Within G0W0@ωB97X-D3(BJ)//ωB97X-D3(BJ), gaseous IrCp(CO)(NCMe) (name: (acetonitrile)(carbonyl)(cyclopentadienyl)iridium) (remark: not checked against measurements) is found to have an ionization energy of occupied level 25, counted from the highest, degenerate levels grouped of 33.7 eV.
Within G0W0@ωB97X-D3(BJ)//ωB97X-D3(BJ), gaseous PtMe(cod) (name: (1,5-cyclooctadiene)(methyl)platinum) (remark: not checked against measurements) is found to have an ionization energy of occupied level 25, counted from the highest, degenerate levels grouped of 21.8 eV, an ionization energy of occupied level 26, counted from the highest, degenerate levels grouped of 22.5 eV, an ionization energy of occupied level 27, counted from the highest, degenerate levels grouped of 24.7 eV and an ionization energy of occupied level 28, counted from the highest, degenerate levels grouped of 26.3 eV.
gaseous W(NtBu)(NMe2) (name: (tert-butylimido)(dimethylamido)tungsten) was studied in G0W0@ωB97X-D3(BJ)//ωB97X-D3(BJ) (remark: not checked against measurements; a ground state's spin is unsure), where its ionization energy of occupied level 25, counted from the highest, degenerate levels grouped equals 22.1 eV, its ionization energy of occupied level 26, counted from the highest, degenerate levels grouped equals 22.5 eV, its ionization energy of occupied level 27, counted from the highest, degenerate levels grouped equals 23.1 eV, its ionization energy of occupied level 28, counted from the highest, degenerate levels grouped equals 26.2 eV and its ionization energy of occupied level 29, counted from the highest, degenerate levels grouped equals 27.5 eV.
Within G0W0@ωB97X-D3(BJ)//ωB97X-D3(BJ), gaseous Al(acac)2 (name: bis(acetylacetonato)aluminium) (remark: not checked against measurements) is found to have an ionization energy of occupied level 25, counted from the highest, degenerate levels grouped of 15.3 eV, an ionization energy of occupied level 26, counted from the highest, degenerate levels grouped of 15.7 eV, an ionization energy of occupied level 27, counted from the highest, degenerate levels grouped of 15.8 eV, an ionization energy of occupied level 28, counted from the highest, degenerate levels grouped of 16.2 eV, an ionization energy of occupied level 29, counted from the highest, degenerate levels grouped of 17.2 eV and an ionization energy of occupied level 30, counted from the highest, degenerate levels grouped of 17.3 eV.
gaseous Ru(acac)2(CO)2 (name: bis(acetylacetonato)dicarbonylruthenium) was studied in G0W0@ωB97X-D3(BJ)//ωB97X-D3(BJ) (remark: not checked against measurements), where its ionization energy of occupied level 25, counted from the highest, degenerate levels grouped equals 16.0 eV, its ionization energy of occupied level 26, counted from the highest, degenerate levels grouped equals 16.5 eV, its ionization energy of occupied level 27, counted from the highest, degenerate levels grouped equals 17.3 eV, its ionization energy of occupied level 28, counted from the highest, degenerate levels grouped equals 17.7 eV, its ionization energy of occupied level 29, counted from the highest, degenerate levels grouped equals 18.8 eV and its ionization energy of occupied level 30, counted from the highest, degenerate levels grouped equals 19.2 eV.
Within G0W0@ωB97X-D3(BJ)//ωB97X-D3(BJ), gaseous InMe(hfac) (name: (hexafluoroacetylacetonato)(methyl)indium) (remark: not checked against measurements) is found to have an ionization energy of occupied level 25, counted from the highest, degenerate levels grouped of 22.1 eV, an ionization energy of occupied level 26, counted from the highest, degenerate levels grouped of 23.9 eV, an ionization energy of occupied level 27, counted from the highest, degenerate levels grouped of 24.6 eV, an ionization energy of occupied level 28, counted from the highest, degenerate levels grouped of 24.6 eV, an ionization energy of occupied level 29, counted from the highest, degenerate levels grouped of 25.0 eV and an ionization energy of occupied level 30, counted from the highest, degenerate levels grouped of 25.7 eV.
gaseous MoCl4(OEt) (name: tetrachloro(ethoxo)molybdenum) was studied in G0W0@ωB97X-D3(BJ)//ωB97X-D3(BJ) (remark: not checked against measurements), where its ionization energy of occupied level 25, counted from the highest, degenerate levels grouped equals 24.4 eV, its ionization energy of occupied level 26, counted from the highest, degenerate levels grouped equals 25.0 eV, its ionization energy of occupied level 27, counted from the highest, degenerate levels grouped equals 25.0 eV and its ionization energy of occupied level 28, counted from the highest, degenerate levels grouped equals 32.1 eV.